Simulation summary

With PBEsol, we obtain for a substitutional Se impurity at the O site (next to 2 Sb and 1 Sc) in ScSbO4 [C2/c] (sublattice concentration 1/16) an energy of substitution of 4.63 eV. With PBEsol, we obtain for a substitutional Fe impurity at the Mg site in spinel magnesium orthogermanate (sublattice concentration 1/16) an energy of substitution of 4.01 eV. Calculations on Ge substituting for Si (next to 8 Mn and 6 Si) in Mn3Si4 [I4/mmm] (1 in 20) with PET-OMat-S (machine-learned potential) yield an energy of substitution of 0.97 eV. With HSE06, we obtain for a substitutional Sn impurity at the In site (12-fold site) in CeIrIn5 [P4/mmm] (sublattice concentration 1/20) (remark: doubtful: it includes the strain energy of another functional's geometry) an energy of substitution of 0.10 eV.